Simulation summary

We ran DFT (PBEsol) on trigonal Co7RhNi2 [P3m1] and found that its density of states within about 0.2 eV of the Fermi energy is 1.018 states/eV per atom, its spin polarisation in the vicinity of the Fermi level is -45.25 % and its maximum local spin moment is 1.693 μ_B.

We ran DFT (PBEsol) on cubic VRuCoGa [F-43m] and found that its density of states within about 0.2 eV of the Fermi energy is 0.920 states/eV per atom, its mean carrier speed at the Fermi energy is 1.782 10⁵ m/s, its spin polarisation in the vicinity of the Fermi level is 78.65 % and its maximum local spin moment is 0.695 μ_B.

We ran r2SCAN+rVV10 on trigonal MoCo3Si5 [P3m1] and found that its density of states within about 0.2 eV of the Fermi energy is 0.211 states/eV per atom.

We ran DFT (r2SCAN) on HfNbCoGe2 [C2/m] (+2% biaxial strain in the (001) plane, other dimensions held) and found that its density of states within about 0.2 eV of the Fermi energy is 0.504 states/eV per atom and its ⟨σ∥⟩ (tension positive) is 7.628 GPa.

We ran DFT (r2SCAN) on monoclinic LuZrFeGe2 [C2/m] and found that its density of states within about 0.2 eV of the Fermi energy is 0.609 states/eV per atom.

We ran DFT (LDA) on monoclinic MgZn2 [C2/c] (+1.5% biaxial strain parallel to (001), zero out-of-plane strain) and found that its density of states within about 0.2 eV of the Fermi energy is 0.273 states/eV per atom.

We ran DFT (r2SCAN) on InSe [I4/mmm] and found that its density of states within about 0.2 eV of the Fermi energy is 0.058 states/eV per atom.

When Sc2Ru4GaZn [P4/mmm] is calculated with DFT (r2SCAN), the density of states within about 0.2 eV of the Fermi energy is 1.052 states/eV per atom.

We ran DFT (r2SCAN) on PdSe2 [Pnnm] (on the lattice of NiSe2) and found that its density of states within about 0.2 eV of the Fermi energy is 0.519 states/eV per atom.

We ran hybrid DFT (HSE06) on monoclinic Ti2W3Ni [C2] (under 8 GPa pressure) and found that its density of states within about 0.2 eV of the Fermi energy is 0.520 states/eV per atom.

We ran DFT (LDA) on rhombohedral CaScS2 [R-3m] and found that its density of states within about 0.2 eV of the Fermi energy is 0.386 states/eV per atom and its mean carrier speed at the Fermi energy is 5.595 10⁵ m/s.

We ran DFT (PBEsol) on hexagonal vanadium digermanide [P6222] ((0001) in-plane biaxial strain of +1%) (remark: doubtful: the average over energy may be far from the value at the Fermi level itself, and can even change the other way) and found that its density of states within about 0.2 eV of the Fermi energy is 0.616 states/eV per atom.

We ran PBEsol+SOC on cubic ZnFeIr2 [Fm-3m] and found that its density of states within about 0.2 eV of the Fermi energy is 0.560 states/eV per atom, its maximum local spin moment is 3.030 μ_B and its max. abs. orbital moment on a single atom is 0.109 μ_B.

We ran GAM on trigonal Ti4TaCrB4 [P3m1] (using the Ti4TaCrC4 cell parameters) and found that its density of states within about 0.2 eV of the Fermi energy is 0.666 states/eV per atom, its spin polarisation in the vicinity of the Fermi level is 4.61 % and its maximum local spin moment is 1.466 μ_B.

We ran DFT (LDA) on cubic Sc2Ni6B [Fm-3m] (ε_[110] = +2.4%, uniaxial) and found that its density of states within about 0.2 eV of the Fermi energy is 0.605 states/eV per atom.

When trigonal HgMnTe2 [P3m1] (using the HgZnTe2 cell parameters) is calculated with LDA+SOC, the density of states within about 0.2 eV of the Fermi energy is 0.362 states/eV per atom, the mean carrier speed at the Fermi energy is 2.457 10⁵ m/s and the maximum local spin moment is 4.128 μ_B.

We ran DFT (PBEsol) on tetragonal Hg2SnSiAs4 [I-42m] and found that its density of states within about 0.2 eV of the Fermi energy is 0.139 states/eV per atom.

When tetragonal BaAgCuSb2 [P4/nmm] is calculated with hybrid DFT (HSE06), the density of states within about 0.2 eV of the Fermi energy is 0.297 states/eV per atom.

We ran HISS on SrCd2Au2Al2 [R-3m] and found that its density of states within about 0.2 eV of the Fermi energy is 0.309 states/eV per atom.

When tetragonal Co2NiAl5 [I4mm] is calculated with DFT (PBEsol), the density of states within about 0.2 eV of the Fermi energy is 0.534 states/eV per atom.

When tetragonal Co2PtGa3 [P4/mmm] is calculated with WC, the density of states within about 0.2 eV of the Fermi energy is 0.356 states/eV per atom.

When orthorhombic TiRh5 [Cmmm] is calculated with DFT (r2SCAN), the density of states within about 0.2 eV of the Fermi energy is 1.008 states/eV per atom.

When In3AlP4 [R-3m] is calculated with OFR2 (remark: doubtful), the density of states within about 0.2 eV of the Fermi energy is 0.478 states/eV per atom.

We ran optB88-vdW on orthorhombic Sc2MnRh3 [Cmmm] and found that its density of states within about 0.2 eV of the Fermi energy is 0.330 states/eV per atom, its spin polarisation in the vicinity of the Fermi level is 27.20 % and its maximum local spin moment is 3.660 μ_B.